First-principles data

a-InGaZnO4 (cooling rate 270 K/ps), O atom (bonded to 1 In, 2 Ga and 1 Zn; 3.73 Å from the defect) at interstitial H (charge -1; as H on metal; nearest metals In at 1.8 Å, In at 2.8 Å, Zn at 3.1 Å, Ga at 3.1 Å and Zn at 3.3 Å) by HSE06 on r2SCAN geometries (remark: such values missed their lab check; a learned potential made the glass; usually not the lowest form at this charge) -> ¹⁷O C_Q 3.45 MHz